First-principles data

Compound & Symmetry & Method & Result \\
\hline
orthorhombic K3Na6AsP2 & Immm & PET-OMat-S (machine-learned potential) & shear modulus (VRH average) 11.33 GPa; VRH Young's modulus 28.81 GPa; largest normal-mode wavenumber at the simulation cell's Brillouin-zone center 202.7 1/cm; ΔH_mix relative to KNa2P (Fm-3m) and KNa2As (Fm-3m) 1.142 meV/atom; Voigt-Reuss-Hill Poisson ratio ν_VRH 0.272; polycrystalline longitudinal elastic wave velocity vl 4.049 km s⁻¹ \\
trigonal LuInAl2O6 & P-3m1 & SevenNet-l3i5 (machine-learned potential) & shear modulus (VRH average) 87.42 GPa; VRH Young's modulus 225.3 GPa; C11 269.7 GPa; C12 129.3 GPa; C13 130.6 GPa; C33 280.7 GPa \\
cubic Zr2RuPd & Fm-3m & PET-OMAD-S (machine-learned potential) & shear modulus (VRH average) 29.66 GPa; VRH Young's modulus 83.87 GPa; C11 185.5 GPa; C12 150.0 GPa; C44 41.81 GPa; Voigt-Reuss-Hill Poisson ratio ν_VRH 0.414 \\
monoclinic LaZn2Ge2 & C2/m & MACE-MPA-0 (machine-learned potential) & shear modulus (VRH average) 30.71 GPa; VRH Young's modulus 80.57 GPa; Voigt-Reuss-Hill Poisson ratio ν_VRH 0.312; polycrystalline longitudinal elastic wave velocity vl 4.051 km s⁻¹; polycrystalline transverse sound velocity 2.119 km s⁻¹; Debye characteristic temperature from elastic data 259.4 K \\
rhombohedral CaCdSe2 & R-3m & PBEsol & shear modulus (VRH average) 27.61 GPa; VRH Young's modulus 71.90 GPa; C11 100.3 GPa; C12 42.31 GPa; C13 42.52 GPa \\
orthorhombic CuAgGa4As2Te4 & C222 & PET-OMat-S (machine-learned potential) & shear modulus (VRH average) 23.60 GPa; VRH Young's modulus 60.84 GPa; largest normal-mode wavenumber at the simulation cell's Brillouin-zone center 232.8 1/cm; ΔH_mix relative to CuGa2AsTe2 (I-4m2) and AgGa2AsTe2 (I-4m2) 5.206 meV/atom; Voigt-Reuss-Hill Poisson ratio ν_VRH 0.289; polycrystalline longitudinal elastic wave velocity vl 3.795 km s⁻¹ \\
hexagonal strontium disilicide & P63/mmc & PET-OMat-S (machine-learned potential) & shear modulus (VRH average) 28.05 GPa; VRH Young's modulus 71.32 GPa; C11 96.72 GPa; C12 51.87 GPa; C13 33.00 GPa; C33 60.68 GPa \\
trigonal Pb2SnSSe2 & P-3m1 & BEEF-vdW & shear modulus (VRH average) 27.44 GPa; VRH Young's modulus 68.70 GPa; C11 80.38 GPa; C12 23.83 GPa; C13 34.05 GPa \\
trigonal In2Ga2N3As & P3m1 & PET-MAD-S 1.6 (machine-learned potential) & shear modulus (VRH average) 46.76 GPa; VRH Young's modulus 124.2 GPa; C11 185.2 GPa; C12 89.45 GPa; C13 78.78 GPa; C33 218.9 GPa \\
rhombohedral CsLi2P & R-3m & PET-OMat-S (machine-learned potential) & shear modulus (VRH average) 9.28 GPa; VRH Young's modulus 24.10 GPa; C11 60.10 GPa; C12 14.82 GPa; C13 2.52 GPa; C33 31.97 GPa \\
monoclinic Ga2BAlN3As & Pm & MACE-MPA-0 (machine-learned potential) & shear modulus (VRH average) 59.79 GPa; VRH Young's modulus 153.9 GPa; largest normal-mode wavenumber at the simulation cell's Brillouin-zone center 683.0 1/cm; Voigt-Reuss-Hill Poisson ratio ν_VRH 0.287; polycrystalline longitudinal elastic wave velocity vl 6.362 km s⁻¹; polycrystalline transverse sound velocity 3.478 km s⁻¹ \\
trigonal GaAl3AsSb3 & P3m1 & PBEsol+D3(BJ) & shear modulus (VRH average) 28.53 GPa; VRH Young's modulus 73.85 GPa; C11 99.67 GPa; C12 43.63 GPa; C13 31.75 GPa; C33 125.5 GPa \\
YZrN2 & P4/mmm & MACE-MPA-0 (machine-learned potential) & shear modulus (VRH average) 132.5 GPa; VRH Young's modulus 327.0 GPa; C11 384.0 GPa; C12 136.6 GPa; C13 101.1 GPa; C33 398.5 GPa \\
orthorhombic Hf2ZrTiN4 & Cmmm & PBEsol & shear modulus (VRH average) 171.3 GPa; VRH Young's modulus 427.6 GPa; Voigt-Reuss-Hill Poisson ratio ν_VRH 0.248; polycrystalline longitudinal elastic wave velocity vl 7.000 km s⁻¹; polycrystalline transverse sound velocity 4.050 km s⁻¹; Debye characteristic temperature from elastic data 602.2 K \\
BaLuPd2P2 & P-3m1 & PET-OMat-S (machine-learned potential) & shear modulus (VRH average) 31.18 GPa; VRH Young's modulus 83.55 GPa; C11 151.1 GPa; C12 96.51 GPa; C13 52.02 GPa; C33 108.9 GPa \\
orthorhombic CdHgZnS3 & Imm2 & PET-OMAD-S (machine-learned potential) & shear modulus (VRH average) 20.51 GPa; VRH Young's modulus 55.62 GPa; Voigt-Reuss-Hill Poisson ratio ν_VRH 0.356; polycrystalline longitudinal elastic wave velocity vl 4.002 km s⁻¹; polycrystalline transverse sound velocity 1.892 km s⁻¹; Debye characteristic temperature from elastic data 223.1 K \\